First-principles data

decomposition of SiH2Cl2* into SiH2Cl* and Cl* over Si-terminated C54 TiSi2(111) with N(CH3)2 preadsorbed at 3.7 × 10¹⁴ cm⁻², A = 1.36 nm² by r²SCAN+rVV10//rev-vdW-DF2 (remark: the same calculation in rev-vdW-DF2 missed its lab check on clean surfaces' barriers; an adsorbed state may be short-lived; it may split as it lands; the layer rearranges into a higher form than its reference, and a lower one may exist) → activation barrier from the adsorbed reactant 1.11 eV